Simulation summary

spinel CoRh₂O₄, at 300 K / r2SCAN+U / cutoff frequency for 50% of the phonon heat transport in 100 nm grains 125 cm⁻¹ / cutoff frequency for 90% of the phonon heat transport in 100 nm grains 243 cm⁻¹